Simulation summary

crystal & symmetry & system & method & result \\
\hline
Ag$_{3}$S$_{2}$SbSe$_{2}$ & #5 & p-type transport & HSE06 with spin–orbit coupling & peak relaxation-time-normalized power factor at 300 K with S at least 100 μV K⁻¹ in absolute value 5.6 ×10¹⁰ W/(m K² s) \\
Mg3TeSe2 & Cc & holes & HSE06 with spin–orbit coupling & largest ratio of power factor to scattering time at 300 K 9.2 ×10¹⁰ W/(m K² s); largest ratio of power factor to scattering time at 600 K 18 ×10¹⁰ W/(m K² s); largest ratio of power factor to scattering time at 900 K 21 ×10¹⁰ W/(m K² s) \\